Calculated properties

We ran rev-vdW-DF2 on atomic Cl adsorbed on Co/Si-terminated CoSi(100) precovered with 1.3 iPr-amd per nm² (1.56 nm² cell, iPr-amd: N,N'-diisopropylacetamidinate) and found that its nearest-neighbour Cl_ads–Co_surf distance is 2.30 Å and its nearest-neighbour Cl_ads–Si_surf distance is 2.47 Å.